Calculated properties

Task: estimate the r²SCAN result for HfAuZn2 (space group Cmcm).
Answer: occupation n_5d per Hf atom 3.5, centre of gravity of the occupied Hf 5d states with respect to the Fermi energy -2.14 eV, occupation n_5d per Au atom 9.6, centre of gravity of the occupied Au 5d states with respect to the Fermi energy -5.34 eV, occupation n_3d per Zn atom 9.9 and centre of gravity of the occupied Zn 3d states with respect to the Fermi energy -7.43 eV

Q: What does r2SCAN+rVV10 give for Rb$_2$NaCeAt$_6$ (space group Fm-3m, no. 225)?
A: The occupation n_4p per Rb atom is 6.0, the occupied Rb 4p band centre relative to the VBM is -11.94 eV, the occupation n_5d per Ce atom is 1.8, the occupied Ce 5d band centre relative to the VBM is -3.07 eV, the occupation n_4f per Ce atom is 1.3 and the occupied Ce 4f band centre relative to the VBM is -0.20 eV.

Q: What does r2SCAN+rVV10 give for RbMnTe2 (space group I-4m2)?
A: The occupation n_4p per Rb atom is 6.0, the centre of gravity of the occupied Rb 4p states with respect to the Fermi energy is -11.23 eV, the occupation n_3d per Mn atom is 5.4, the centre of gravity of the occupied Mn 3d states with respect to the Fermi energy is -3.17 eV, the occupation n_5s per Te atom is 1.8 and the centre of gravity of the occupied Te 5s states with respect to the Fermi energy is -10.43 eV.

Task: estimate the r²SCAN result for Y$_3$Co$_4$B$_4$N$_3$ (space group I4/mmm, no. 139).
Answer: occupation n_4d per Y atom 1.7, centre of gravity of the occupied Y 4d states with respect to the Fermi energy -3.79 eV, occupation n_3d per Co atom 7.9, centre of gravity of the occupied Co 3d states with respect to the Fermi energy -1.82 eV, occupation n_2p per B atom 2.3 and centre of gravity of the occupied B 2p states with respect to the Fermi energy -4.32 eV